1. trigonal PbAl₂ZrO₆ (P3̄m1): r2SCAN+rVV10 hole mass (harmonic mean over directions) 1.491 m_e
2. monoclinic K₂Li₂HfSe₄ (C2/m): r2SCAN meta-GGA energy of formation -1.53 eV per atom